DFT results

crystal	space group	system	theory	remark	result
rhombohedral LaAlO3	R-3c	hydrogen in an interstitial position paired with hydrogen in an interstitial position (H_i–H_i), charge 0, atom: Al with 6 O at 1.90 to 1.93 Å, 2.4 Å from the defect	DFT (r2SCAN)	-	Bader charge of Al (ground state) 2.52 e; change in the Bader charge of Al (from the perfect crystal) 0.00 e
Al(CH3)3* ⟶ Al(CH3)2* + CH3* on Al/Rh-terminated RhAl(110) with a CH2CHCH2 areal density of 3.0 per nm²	-	in-plane cell area 1.01 nm²	harmonic transition-state theory on r2SCAN+rVV10//rev-vdW-DF2	the same calculation in rev-vdW-DF2 missed its lab check on clean surfaces' barriers; the barrier may be too high, as the path starts above the reactants' lowest state; the saddle has no imaginary mode on a rigid slab; the layer rearranges into a higher form than its reference, and a lower one may exist	log10 of the forward rate constant in s⁻¹ (200 °C) 3.9; log10 of the forward rate constant in s⁻¹ (300 °C) 5.6; log10 of the forward rate constant in s⁻¹ (400 °C) 6.7; log10 of the backward rate constant in s⁻¹ (300 °C, per site at unit coverages) 0.2; log10 of the reaction probability per collision from the gas (300 °C, if the layer doesn't block it) -1.8